First-principles data

TiSi2 (Cmcm), W on Si's site, the 4c Si site whose nearest neighbor is Si at 2.38 Å by RPBE + defect scattering theory (remark: not checked against measurements) => orientationally averaged specific residual resistivity (dilute limit) 37.4 μΩ cm per at.%
intermetallic RuAl (Pm-3m, no. 221), Zr_Ru by RPBE + defect scattering theory (remark: not checked against measurements; may not be converged with the cell's size) => residual resistivity per atomic percent in the dilute limit 9.34 μΩ cm per at.%